[r2SCAN] PdZn₃ in P6₃/mmc, hexagonal: ρ(300 K) = 8 μΩ cm
[PBEsol] Cu in Fm-3m: ρ(300 K) = 2 μΩ cm [experiment: resistivity = 1.75 μΩ cm (cold-worked)]
[r2SCAN] LaAgGa₂ in R3̄m, rhombohedral: ρ(300 K) = 27 μΩ cm
[PBEsol] MgScNi in Cmcm, orthorhombic: ρ(300 K) = 24 μΩ cm
[r2SCAN] Pd₂AgAl in P4/mmm, tetragonal: ρ(300 K) = 5 μΩ cm
[r2SCAN] Co₂HfSi₂ in I4/mmm, tetragonal, +1.5% biaxial strain in the (100) plane: ρ(300 K) = 13 μΩ cm
[r2SCAN] ScZrTi₂P₂ in I4mm, tetragonal: ρ(300 K) = 31 μΩ cm
[PBEsol] SrAuPtSi₂ in I4̄m2, tetragonal, on the lattice of SrAuCuSi2: ρ(300 K) = 28 μΩ cm
[PBEsol] ZrNbCB in P4/mmm, tetragonal: ρ(300 K) = 29 μΩ cm
[r2SCAN] Mg₂AuAg in I4̄m2, tetragonal: ρ(300 K) = 6 μΩ cm
[PBEsol] VNb₅N₆ in R32, rhombohedral (remark: doubtful): ρ(300 K) = 32 μΩ cm
[r2SCAN] HfMo3Ga2C2 in P3m1: ρ(300 K) = 50 μΩ cm
[r2SCAN] SrPtAs in P6̄m2, hexagonal: ρ(300 K) = 35 μΩ cm
[PBEsol] NiCuAl in Imm2: ρ(300 K) = 7 μΩ cm
[PBEsol] MgLaNi₂Ge₂ in P3̄m1, trigonal, on the lattice of MgLaNi2Si2: ρ(300 K) = 52 μΩ cm
[PBEsol] ZrMoGe₄ in Cmmm, orthorhombic, on the lattice of WMoGe4: ρ(300 K) = 16 μΩ cm